compound, space group, system, theory, remark, result
Pd2AuCu2, -, "(001)-cut slab, ~9 Å thick ({110} of the parent tetragonal lattice), outermost Pd replaced by Ni", DFT (r2SCAN), -, mean density of states in a window of roughly ±0.2 eV centred on EF 0.599 states/eV per atom; degree of spin polarisation around EF -40.91 %; maximum atom-resolved spin moment 0.955 Bohr magnetons
Sc5Si3, I4/mcm, "(101) surface, 7.1 Å film", hybrid DFT (HSE06), -, mean density of states in a window of roughly ±0.2 eV centred on EF 0.618 states/eV per atom
tetragonal IrCoAl2(110) slab, P4/mmm, film 10.3 angstroms in thickness, DFT (PBEsol), -, mean density of states in a window of roughly ±0.2 eV centred on EF 0.469 states/eV per atom; maximum atom-resolved spin moment 0.000 Bohr magnetons
trigonal Ag5Cu(11-20) slab, P-3m1, film 8.5 angstroms in thickness, LDA (VWN), doubtful, mean density of states in a window of roughly ±0.2 eV centred on EF 0.217 states/eV per atom
tetragonal IrNi5Zn4, P4/mmm, -, vdW-DF2, -, mean density of states in a window of roughly ±0.2 eV centred on EF 0.602 states/eV per atom
TiV2, -, "(110)-cut slab, ≈9 Å thick, Ti → Sc substitution at the outermost Ti sites", MS-PBEl, -, mean density of states in a window of roughly ±0.2 eV centred on EF 1.512 states/eV per atom
rhombohedral Ag2RhCl6, R-3, -, rVV10, -, mean density of states in a window of roughly ±0.2 eV centred on EF 1.127 states/eV per atom; Hill shear modulus 8.03 GPa; E_VRH 21.99 GPa; elastic stiffness constant C11 53.45 GPa; elastic stiffness constant C12 37.05 GPa; elastic stiffness constant C13 16.68 GPa
tetragonal HfZrCN(100) slab, I-4m2, film 6.9 angstroms in thickness, hybrid DFT (HSE06), doubtful, mean density of states in a window of roughly ±0.2 eV centred on EF 0.230 states/eV per atom